crystal	space group	case	functional	remark	result
tetragonal Pb4SSe3	P4/mmm	-4.5% uniaxial strain along [001], other dimensions held	PET-OMat-S (machine-learned potential)	-	elastic strain energy 25.76 meV/atom; uniaxial stress σ (positive in tension) -6.941 GPa
trigonal AsGa2Sb	P3m1	+1% biaxial strain in the (0001) plane	rSCAN	doubtful: it includes the strain energy of another functional's geometry	elastic strain energy 8.352 meV/atom
rhombohedral CoRu	R-3m	+3.6% shear strain between [11-20] and [1-100]	SevenNet-l3i5 (machine-learned potential)	not the ground state	elastic strain energy 4.858 meV/atom; shear stress component 3.449 GPa
monoclinic AsGaInP	Cm	+1.5% uniaxial strain along [010], other dimensions held	GGA-PBEsol	-	elastic strain energy 1.886 meV/atom; uniaxial stress σ (positive in tension) 1.758 GPa
rhombohedral ClCu3S3Te	R3m	+2% biaxial strain in the (0001) plane	GGA-PBEsol	-	elastic strain energy 4.749 meV/atom; average in-plane stress (tensile positive) 2.069 GPa
hexagonal CoCu	P-6m2	+2% uniaxial strain along [11-20], other dimensions held	CHGNet 0.3.0 (machine-learned potential)	-	elastic strain energy 2.172 meV/atom; uniaxial stress σ (positive in tension) 3.496 GPa
C (carbon)	-	2D slab, +1.2% uniaxial strain in its plane, at right angles to a shortest lattice vector	GGA-PBEsol	-	elastic strain energy 3.922 meV/atom; uniaxial stress (tension positive) 4.030 N/m
Te3MoO12	R-3	-0.5% biaxial strain in the (0001) plane	PET-OMat-S (machine-learned potential)	-	elastic strain energy 0.374 meV/atom; average in-plane stress (tensile positive) -0.991 GPa